compound  space group  system  functional  remark  electron effective mass m* [m_e]  lab value
TiO2(B)  -  [100] axis strained uniaxially by -0.5%  DFT (PBEsol)  -  1.99  unstrained TiO2 (anatase, I41/amd): electron mass = 1 m_e (smallest effective mass, slightly oxygen-deficient)
Ti3Pd3GeSi2  Imm2  -  r2SCAN meta-GGA  doubtful  1.18  -
CAuClSe  Cmcm  -0.5% biaxial strain in the (010) plane  rVV10  doubtful  0.91  -
Pb2Y2ZnW2O12  R-3  under biaxial strain of +1% in the (0001) plane  r2SCAN meta-GGA  -  1.82  -